Simulation summary

## AlN, complex of a Zr-for-Al substitution and an Al vacancy (Zr$_{Al}$–V$_{Al}$), charge +1, spin 3/2, about Cs symmetry, nucleus: Al with 4 N at 1.87 to 1.88 Å, 1.88 Å from the atom with the most spin, mean of 2 alike
r2SCAN on HSE06 geometries results
remark: the ground state is unsure
²⁷Al quadrupolar coupling constant: 2.71 MHz
net unpaired spin inside the atomic Voronoi polyhedron: -0.002 electrons